near-interface C dangling bond with three Si back-bonds at SiO2 on both polar faces of 4H-SiC, in model 3, 4H-SiC(000-1) C-face/SiO2, interface no. 2, 0.9 Å on the semiconductor side
functional: TASK
remark: one site in one model; the same calculation in HSE06 failed its lab check
transition level above valence band of 4H-SiC (0/-1): 1.39 eV